Computed values

vdW-DF-cx gives the (010) surface of CaLa2Zn (space group Immm) (10.8 Å film) (remark: doubtful: it includes the strain energy of another functional's geometry) a surface energy of 0.97 J/m². GGA-PBEsol gives the (001) surface of Hf2NiC (space group Cmcm) (10.1 Å film) a surface energy of 2.72 J/m². optB86b-vdW predicts that the (101) surface of YB2C2 (space group I4/mcm) (10.6 Å film) (remark: doubtful: it includes the strain energy of another functional's geometry) has a surface energy of 1.95 J/m². r2SCAN+SOC predicts that the tetragonal Zr<sub>4</sub>TaC<sub>4</sub>(100) surface (space group I4/m, tetragonal) (14.5 Å thick film) (remark: doubtful: it includes the strain energy of another functional's geometry) has a surface energy of 2.37 J/m². GGA-PBEsol gives the (110) surface of TaSi2C3 (space group Cmc21) (14.7 Å film) a surface energy of 2.51 J/m². r2SCAN+D3(BJ) gives the orthorhombic Zr<sub>2</sub>Ru<sub>3</sub>PdSi<sub>3</sub>(010) surface (space group Amm2, orthorhombic) (10.9 Å thick film) a surface energy of 2.81 J/m². rMS-RPBEl predicts that the tetragonal Ti<sub>2</sub>Pt<sub>2</sub>Pd(100) surface (space group P4/mbm, tetragonal) (14.6 Å thick film) (remark: doubtful: it includes the strain energy of another functional's geometry) has a surface energy of 1.96 J/m². LDA gives the tetragonal Nb<sub>4</sub>WMo<sub>5</sub>(110) surface (space group P4/mmm, tetragonal) (9.0 Å thick film) (remark: doubtful: it includes the strain energy of another functional's geometry) a surface energy of 3.14 J/m². GGA-PBEsol predicts that the hexagonal InAl<sub>2</sub>C(10-10) surface (space group P6<sub>3</sub>/mmc, hexagonal) (5.4 Å thick film) has a surface energy of 1.06 J/m². r2SCAN+D3(BJ)-ATM predicts that the orthorhombic ZrPdGe(001) surface (space group Pnma, orthorhombic) (3.8 Å thick film) has a surface energy of 2.22 J/m². vdW-DF-cx gives the (100) surface of Ga3PAs2 (space group C2) (11.8 Å film) (remark: doubtful: it includes the strain energy of another functional's geometry) a surface energy of 0.87 J/m². optPBE-vdW gives the tetragonal BaAg<sub>2</sub>Ge<sub>2</sub>(100) surface (space group I4/mmm, tetragonal) (6.8 Å thick film) (remark: doubtful: it includes the strain energy of another functional's geometry) a surface energy of 0.84 J/m². r2SCAN+D3(BJ) gives the hexagonal PdCu<sub>3</sub>(0001) surface (space group P6<sub>3</sub>/mmc, hexagonal) (8.4 Å thick film) a surface energy of 2.06 J/m². HSE predicts that the (101) surface of NaAlH4 (space group I41/a) (4.5 Å film) has a surface energy of 0.13 J/m². r²SCAN gives the orthorhombic In<sub>3</sub>Al<sub>2</sub>N<sub>2</sub>P<sub>3</sub>(100) surface (space group Imm2, orthorhombic) (7.5 Å thick film) a surface energy of 0.83 J/m². PET-MAD-S 1.6 (machine-learned potential) predicts that the (11-20) surface of 15R-ZnS (space group R3m) (7.6 Å film) has a surface energy of 0.52 J/m².